a-GaZnO (Ga:Zn = 2:1), O atom (of those within 4 Å) whose 1s level changes most at an O vacancy (charge +2) by LAK with a full core hole on r²SCAN geometries (remark: such values missed their lab check; a learned potential made the glass; some sites include a lasting rearrangement of the glass) -> O K-edge NEXAFS centroid variability between sites (1 SD, n = 34) 0.22 eV, normalized first moment of the O K-edge XAS (528 to 548 eV, 1 eV broadening, aligned to the measured ZnO peak), averaged across the 14 sites with bonds to 2 Ga and 1 Zn 538.60 eV, normalized first moment of the O K-edge XAS (528 to 548 eV, 1 eV broadening, aligned to the measured ZnO peak), averaged across the 3 sites with bonds to 2 Ga and 2 Zn 538.64 eV, normalized first moment of the O K-edge absorption spectrum over 528–548 eV (1 eV broadening, calibrated to the measured ZnO peak, 9-site average for O bound to 3 Ga) 538.73 eV, normalized first moment of the O K-edge XAS (528 to 548 eV, 1 eV broadening, aligned to the measured ZnO peak), averaged across the 3 sites with bonds to 3 Ga and 1 Zn 538.79 eV, normalized first moment of the O K-edge XAS (528 to 548 eV, 1 eV broadening, aligned to the measured ZnO peak), averaged across the 3 sites with bonds to 1 Ga and 3 Zn 538.38 eV